Calculated properties

When an atomically thin sheet of Ba4Cl4P4Sn3Zr is calculated with SevenNet-l3i5 (machine-learned potential) (remark: doubtful: the cell and its end members may not have kept one structure), the mixing energy relative to isostructural BaSnPCl and BaZrPCl sheets is -19.02 meV per atom.